Calculated properties

Compound; Symmetry; System; Functional; Remark; Result
m-HfO2; -; F interstitial, charge -1; r²SCAN; -; "Bader charge of Hf (one atom 2.1 Å from the defect's centre) 2.67 e; Bader charge of O (mean over 2 atoms 2.3 Å from the defect's centre) -1.27 e; Bader charge of Hf (one atom 2.3 Å from the defect's centre) 2.66 e; Bader charge of O (mean over 2 atoms 2.4 Å from the defect's centre) -1.31 e; Bader charge of Hf (one atom 2.5 Å from the defect's centre) 2.67 e; Bader charge of O (one atom 2.5 Å from the defect's centre) -1.35 e"
HfSiO4; I41/amd; F on O's site, charge +1, atom: Hf with 7 O at 2.03 to 2.29 Å and 1 F at 2.28 Å, 2.3 Å from the defect; r²SCAN; -; "Bader charge of Hf (ground state) 2.73 e; change in the Bader charge of Hf (from the perfect crystal) -0.01 e"
Mo1 Si2; I4/mmm; hafnium on the molybdenum sublattice at the (110) stacking fault, with a shift of 1/4[1-11]; r²SCAN; -; "Bader charge of Hf (on the site nearest the fault plane) 1.22 e; distance from Hf to its nearest atom (on the site nearest the fault plane) 2.599 Å; Bader charge of Hf (far from the fault) 1.18 e; distance from Hf to its nearest atom (far from the fault) 2.623 Å; relaxation volume (far from the fault) 7.0 Å³"
ordered Hf0.5Zr0.5O2; Pc; La replacing Hf, polar orthorhombic phase, Hf and Zr in alternate (001) planes, charge -1, atom: Hf with 7 O at 1.98 to 2.28 Å, 3.8 Å from the defect; r²SCAN; -; "Bader charge of Hf (ground state) 2.63 e; change in the Bader charge of Hf (from the perfect crystal) -0.03 e"
TiN(001)/amorphous HfO2/TiN(001) with an excess of 5.2 O atoms nm⁻²; -; "Hf atom (bonded to 7 O at 2.02 to 2.54 Å; 3.4 Å into the amorphous HfO2 from the electrode's outer plane) in a stack"; r²SCAN; "one small model of the interface; the stack has a lower, rebuilt form"; "Bader charge of Hf (ground state) 2.71 e; gain of electrons on the atom with a core hole (in the bands within about 1 eV of the Fermi level) 0.14"
bare Ru(0001); -; Hf atom (bonded to 4 I, and to 3 Ru of the surface) of intact adsorbed HfI4, coverage 0.99 per nm²; r2SCAN on r2SCAN+rVV10 geometries; partly dissociated, with a bond stretched by over 18%; "Bader charge of Hf (ground state) 1.48 e; Bader charge of Hf (with the core hole, counting its charge) 1.07 e; adsorbate's gain of Bader electrons with the core hole (which overstates the charge transfer) 1.24"
clean Si(100)-p(2×2) surface with asymmetric dimers; -; "Hf atom (in C9H17HfN2; bonded to 2 N and 5 C, and to 2 Si of the surface) of the adsorbed product of the step HfCp(NMe2)3 → Hf(C5H5)(NMe2)2* + NMe2*, coverage 0.85 per nm²"; r2SCAN on r2SCAN+rVV10 geometries; the product may have lower forms; Bader charge of Hf (ground state) 2.03 e
one Hf atom on free-standing monolayer 1H-WSe2 with one W vacancy; -; where it lands from above; r2SCAN+rVV10; -; "Bader charge of Hf 1.86 e; Hirshfeld moment of Hf 0.19 μB; net spin moment 2 μB; shortest Hf-Se distance 2.61 Å; shortest Hf-W distance 3.29 Å"
uncovered (111) face of aluminum; -; Hf atom (bonded to 4 Cl, and to 3 Al of the surface) of intact adsorbed HfCl4, coverage 0.91 per nm²; r2SCAN on r2SCAN+rVV10 geometries; -; "Bader charge of Hf (ground state) 1.91 e; Bader charge of Hf (with the core hole, counting its charge) 1.35 e; adsorbate's gain of Bader electrons with the core hole (which overstates the charge transfer) 1.38"
monoclinic HfO2(010) between Pt(111) electrodes; -; "Hf atom (bonded to 6 O at 2.04 to 2.36 Å and 1 Pt at 2.73 Å; 2.5 Å into the monoclinic HfO2(010) from the electrode's outer plane) in a stack"; r²SCAN; one small model of the interface; "Bader charge of Hf (ground state) 2.62 e; gain of electrons on the atom with a core hole (in the bands within about 1 eV of the Fermi level) 0.13"
α-cristobalite SiO2(101) with 4.9 Q³ silanols/nm²; -; "Hf atom (in C10H10ClHf; bonded to Cl and 10 C, and to O of the surface) of the adsorbed product of the step O-H* + HfCp2Cl2 → O-Hf(C5H5)2Cl* + HCl, coverage 0.61 per nm²"; r2SCAN on r2SCAN+rVV10 geometries; the product may have lower forms; "Bader charge of Hf (ground state) 2.27 e; Bader charge of Hf (with the core hole, counting its charge) 2.20 e; adsorbate's gain of Bader electrons with the core hole (which overstates the charge transfer) 0.20"
(001)-oriented monoclinic HfO2 between (001)-oriented TaC electrodes; -; "Hf atom (bonded to 5 O at 1.91 to 2.18 Å; 3.0 Å into the monoclinic HfO2(001) from the electrode's outer plane) in a stack"; r²SCAN; one small model of the interface; "Bader charge of Hf (ground state) 2.64 e; gain of electrons on the atom with a core hole (in the bands within about 1 eV of the Fermi level) 0.85"
isolated Hf atom on suspended pristine bilayer SiO2 (hexagonal); -; where it lands; r2SCAN+rVV10; -; "Bader charge of Hf 1.76 e; Hirshfeld moment of Hf 1.14 μB; net spin moment 2 μB; shortest Hf-O distance 1.97 Å; shortest Hf-Si distance 2.74 Å"
Ge; Fd-3m; Hf on Ge's site at the coherent twin boundary on (111), charge 0; r2SCAN (VASP); -; "Bader charge of Hf (on the site nearest the fault plane) 1.5 e; shortest Hf-Ge distance (on the site nearest the fault plane) 2.592 Å; displacement of Hf off its site (on the site nearest the fault plane) 0.03 Å; Bader charge of Hf (far from the fault) 1.5 e; shortest Hf-Ge distance (far from the fault) 2.604 Å; displacement of Hf off its site (far from the fault) 0.00 Å"
one Hf atom on free-standing monolayer 1H-MoS2 with three empty S columns about one ring; -; where it lands; r2SCAN+rVV10; -; "Bader charge of Hf 1.34 e; Hirshfeld moment of Hf 0.00 μB; net spin moment 0 μB; shortest Hf-Mo distance 2.60 Å; shortest Hf-S distance 2.78 Å"
gaseous (cyclopentadienyl)tris(dimethylamido)hafnium (HfCp(NMe2)3); -; Hf atom (bonded to 3 N and 5 C), isolated molecule; r2SCAN on r2SCAN+rVV10 geometries; -; "Bader charge of Hf (ground state) 2.28 e; Bader charge of Hf (with the core hole, counting its charge) 2.24 e"
hydroxylated m-ZrO2(-111) slab with 4.5 bridge-bonded OH per nm² of surface; -; Hf atom (bonded to 4 Cl, and to 2 O of the surface) of intact adsorbed HfCl4, coverage 0.75 per nm²; r2SCAN on r2SCAN+rVV10 geometries; a bond of the surface opens; "Bader charge of Hf (ground state) 2.50 e; Bader charge of Hf (with the core hole, counting its charge) 2.54 e; adsorbate's gain of Bader electrons with the core hole (which overstates the charge transfer) 0.35"
one Hf atom on free-standing monolayer 1T-PtSe2 with one Pt vacancy; -; where it lands from above; r2SCAN+rVV10; the atom pulls one of the sheet's from its place; "Bader charge of Hf 2.10 e; Hirshfeld moment of Hf 0.00 μB; net spin moment 0 μB; shortest Hf-Se distance 2.60 Å"
uncovered (111) face of copper; -; Hf atom (bonded to 4 I, and to 4 Cu of the surface) of intact adsorbed HfI4, coverage 1.14 per nm²; r2SCAN on r2SCAN+rVV10 geometries; -; "Bader charge of Hf (ground state) 1.76 e; Bader charge of Hf (with the core hole, counting its charge) 1.30 e; adsorbate's gain of Bader electrons with the core hole (which overstates the charge transfer) 1.22"
(0001)-oriented β-Si3N4 with surface concentrations of 6.0 × 10¹⁴ NH2/cm² and 6.0 × 10¹⁴ NH/cm²; -; Hf atom (bonded to 4 F, and to N of the surface) of intact adsorbed HfF4, coverage 0.67 per nm²; r2SCAN on r2SCAN+rVV10 geometries; less sure, as electrons probably drifted into a level that the hole pulls down; "Bader charge of Hf (with the core hole, counting its charge) 2.90 e; adsorbate's gain of Bader electrons with the core hole (which overstates the charge transfer) 0.29"
TiN(111)–orthorhombic Hf0.5Zr0.5O2–TiN(111) sandwich structure with its oxygen content raised by 5.6 atoms/nm²; -; "Hf atom (bonded to 7 O at 2.05 to 2.28 Å; 5.4 Å into the orthorhombic Hf0.5Zr0.5O2 from the electrode's outer plane that the polarization points away from) in a stack"; r²SCAN; "one small model of the interface; the oxide has a head-to-head domain wall"; Bader charge of Hf (ground state) 2.73 e
Hf1 N1; Fm-3m; -; r²SCAN; -; "Bader charge of Hf (on the site beside 6 N) 1.98 e; Bader charge of N (on the site beside 6 Hf) -1.98 e"